Crystal & Space group & System & Functional & Bulk modulus [GPa] \\
\hline
Cr3Sn & No. 223 & - & DFT-LDA & 232 \\
Zn2SeTe & R3m & - & PET-OMat-S (machine-learned potential) & 48 \\
Ba2PdSe & R-3m & - & HSE & 36 \\
UMo4C4 & No. 87 & - & r²SCAN & 231 \\
Zr2AuNiCu2In2 & P-4m2 & - & SevenNet-l3i5 (machine-learned potential) & 111 \\
SrHOBr & No. 186 & - & GGA-PBEsol & 37 \\
Fe2Pt3Co7 & No. 12 & - & SevenNet-l3i5 (machine-learned potential) & 248 \\
Fe2Ni12InGa & No. 139 & - & PET-OMat-S (machine-learned potential) & 176 \\
CrV2ZnN & No. 123 & keeping the CrFe2ZnN lattice & GGA-PBEsol & 342 \\
NiAu2InBi & No. 156 & - & MACE-MPA-0 (machine-learned potential) & 59 \\
Ca2NiO3Br & No. 129 & - & r2SCAN+D3(BJ) & 58 \\
MoIr3 & No. 139 & - & SevenNet-0 (machine-learned potential) & 315 \\
HgN4H8Cl2 & C2/m & - & PET-OMat-S+D3(BJ) (machine-learned potential) & 23 \\
HfTi2P4 & No. 71 & - & MACE-MPA-0 (machine-learned potential) & 138 \\
Mn5Zn & No. 65 & keeping the Mn5Al lattice & PET-OMat-S (machine-learned potential) & 108 \\
Fe6AlGaSi4 & No. 191 & - & GGA-PBEsol & 182 \\